First-principles data

Within GGA-PBE, a neutral C interstitial in Nb2CN (space group Imm2) (32-atom cell) is found to have a largest atomic shift in the host crystal of 0.156 angstrom.
Within r2SCAN+D3(BJ), P substituting for Se (site 1 of 4) in W2MoReSe8 (space group Pmm2) (1 in 16) (remark: doubtful: the cells may differ in a second way, such as a distortion that only some of them made, so their differences needn't come from the stated change) is found to have a substitution energy E_sub of 0.78 eV.
Within GGA-PBEsol, the (100) monoclinic aluminum orthoniobate surface (17.4 Å film) is found to have a mean NN distance of 1.861 angstrom, a film thickness measured between the outermost atomic centers of 15.99 angstrom and a shortest interatomic distance of 1.780 angstrom.
A neutral native oxygen interstitial in Fe₂TeSO₈F₂ (space group C2, no. 5) (28-atom cell) was studied in GGA-PBEsol, where its largest atomic shift in the host crystal equals 1.112 angstrom.
Within GGA-PBE, ReBaO₃ (space group R3̄m, no. 166) (under +1.5% of biaxial strain in the (111) plane (on the ordered crystal's own axes)) is found to have a density of states within about 0.4 eV of the Fermi energy of 0.586 states/eV per atom.
Within GGA-PBE, the (112̄0) ordered In₀.₅Ga₀.₅Te surface (space group R3̄m, no. 166) (6.3 Å film) is found to have a work function φ of 4.30 eV.
Within GGA-PBE, a neutral vacant chromium site (6-fold site) in a sheet of AlCr₃O₄Cl₄ (24-atom cell) (remark: doubtful) is found to have an EA of 6.22 eV.
Within r²SCAN, the (001) ordered Hf₀.₂Ti₀.₈N surface (space group I4/m, no. 87) (6.5 Å film) is found to have a density of states within about 0.2 eV of the Fermi energy of 0.451 states/eV per atom.
PtRuGeSi (space group P2₁, no. 4) was studied in PET-OMat-S (machine-learned potential), where its Hill-averaged shear modulus G_H equals 50.21 GPa, its VRH Young's modulus equals 138.1 GPa, its Poisson's ratio (Hill) equals 0.376, its longitudinal sound velocity v_l (polycrystalline) equals 4.691 km/s, its speed of sound (shear waves, polycrystal) equals 2.094 km/s and its Debye temperature derived from elastic moduli equals 289.2 K.
Ba3PbS4O12 (space group Pm) was studied in GGA-PBEsol, where its enthalpy of formation equals -2.04 eV per atom.
Within SevenNet-0 (machine-learned potential), the (110) Ti₂CN surface (space group P4/mmm, no. 123) (10.7 Å film) is found to have a surface energy of 1.65 J/m².
Measurements on Ti (P63/mmc) find a mean surface energy of 1.7 J/m². The (110) surface of Ti (space group Fm-3m) (14.3 Å film) was studied in GGA-PBEsol, where its surface energy equals 2.08 J/m².
Gold incorporated on the platinum sublattice (site 2 of 4) in PtTiSi₂ (space group Pm, no. 6) (1 in 8) was studied in MACE-MPA-0 (machine-learned potential), where its substitution energy E_sub equals 1.43 eV.
In4Ga4SSe7 (space group Pm) was studied in SevenNet-0+D3(BJ) (machine-learned potential), where its bulk modulus B equals 32 GPa.
The (100) surface of LaNiSi (space group I41md) (6.3 Å film) was studied in GGA-PBE, where its density of states within about 0.2 eV of the Fermi energy equals 0.848 states/eV per atom.
As measured, SnO (P4/nmm) has an ionisation energy of 4.65 eV (film, p-type, measured in air, photoelectron spectroscopy in air). A two-dimensional (2D) nanosheet of alpha-tin(II) oxide (space group P4/nmm, no. 129) (1 layer) was studied in PBE+D3(BJ), where its ionisation energy equals 5.40 eV.